DFT results

Task: estimate the rev-vdW-DF2 result for Al[CH3C(NCH3)2](CH₃)₂ adsorbed at the Al-terminated (100) facet of RuAl (Me-amd: N,N'-dimethylacetamidinate) (remark: this method missed its lab check on binding energies).
Answer: harmonic free energy of adsorption at 10 Pa (200 °C) -0.09 eV and harmonic free energy of adsorption at 10 Pa (300 °C) 0.28 eV

Task: estimate the r2SCAN+rVV10//rev-vdW-DF2 result for Mo(PF3)6 adsorbed on Si-terminated Mo5Si3(110) (remark: the same calculation in rev-vdW-DF2 missed its lab check on binding energies).
Answer: harmonic free energy of adsorption at 10 Pa (200 °C) 0.80 eV, harmonic free energy of adsorption at 10 Pa (300 °C) 1.07 eV and harmonic free energy of adsorption at 10 Pa (400 °C) 1.34 eV

Q: What does rev-vdW-DF2 give for Al(C2H5)2(acac) adsorbed on Al-terminated NiAl(100) (acac: acetylacetonate) (remark: this method missed its lab check on binding energies)?
A: The harmonic free energy of adsorption at 10 Pa (200 °C) is -1.64 eV, the harmonic free energy of adsorption at 10 Pa (300 °C) is -1.31 eV and the harmonic free energy of adsorption at 10 Pa (400 °C) is -0.98 eV.

Q: What does RPBE//rev-vdW-DF2 give for Al(CH₂CHCH₂)(CH₃)₂ surface species on a Ni₂Al₃(101̄1) slab with aluminum termination (remark: the same calculation in rev-vdW-DF2 missed its lab check on binding energies)?
A: The harmonic free energy of adsorption at 10 Pa (200 °C) is 0.33 eV, the harmonic free energy of adsorption at 10 Pa (300 °C) is 0.63 eV and the harmonic free energy of adsorption at 10 Pa (400 °C) is 0.92 eV.

Q: What does optB88-vdW//rev-vdW-DF2 give for Co(iPr-dad)2 adsorbed on Co/Si-terminated CoSi2(110) (iPr-dad: 1,4-diisopropyl-1,4-diazabutadiene) (remark: the same calculation in rev-vdW-DF2 missed its lab check on binding energies)?
A: The harmonic free energy of adsorption at 10 Pa (200 °C) is -0.20 eV, the harmonic free energy of adsorption at 10 Pa (300 °C) is 0.14 eV and the harmonic free energy of adsorption at 10 Pa (400 °C) is 0.48 eV.

Task: estimate the optB88-vdW//rev-vdW-DF2 result for ZrCl3 adsorbed on Al-terminated D023-ZrAl3(110) (remark: the same calculation in rev-vdW-DF2 missed its lab check on binding energies).
Answer: harmonic free energy of adsorption at 10 Pa (200 °C) -1.52 eV, harmonic free energy of adsorption at 10 Pa (300 °C) -1.25 eV and harmonic free energy of adsorption at 10 Pa (400 °C) -0.97 eV

Task: estimate the r2SCAN+rVV10//rev-vdW-DF2 result for CO2 adsorbed on Ir(100) (remark: the same calculation in rev-vdW-DF2 missed its lab check on binding energies).
Answer: harmonic free energy of adsorption at 10 Pa (200 °C) 0.60 eV, harmonic free energy of adsorption at 10 Pa (300 °C) 0.86 eV and harmonic free energy of adsorption at 10 Pa (400 °C) 1.11 eV

Q: What does RPBE//rev-vdW-DF2 give for P(CH3)3 adsorbed on Al/Cu-terminated θ-CuAl2(101) (remark: the same calculation in rev-vdW-DF2 missed its lab check on binding energies)?
A: The harmonic free energy of adsorption at 10 Pa (200 °C) is 0.79 eV, the harmonic free energy of adsorption at 10 Pa (300 °C) is 1.03 eV and the harmonic free energy of adsorption at 10 Pa (400 °C) is 1.27 eV.